triclinic Fe9Al8In4 [P1], (100)-plane biaxial strain: +2.25% | r2SCAN | magnetic moment: 0.95 μB/atom
Co2NiAg3 [P3m1], +1% biaxial strain in the (0001) plane | r2SCAN | magnetic moment: 0.75 μB/atom
orthorhombic Ti3Ag3Au [Cmcm], Cmcm chemical order, 44% hetero-pairs | r2SCAN | magnetic moment: 0.10 μB/atom
TiMnTe4 [C2/m], +1.6% biaxial strain in the (100) plane | MS0 | magnetic moment: 0.55 μB/atom
Cr5Au3 [P4/mmm] | r2SCAN (remark: doubtful: it relaxed to a cell whose proportions differ from the given one's by over 8%) | magnetic moment: 0.56 μB/atom
wolframite nickel tungstate, at p = 4 GPa | r2SCAN | magnetic moment: 0.33 μB/atom
cubic HfFe4Co [F-43m] | LDA | magnetic moment: 1.19 μB/atom
IrNi3Cu4 [I4/mmm], at 15 GPa | r2SCAN | magnetic moment: 0.25 μB/atom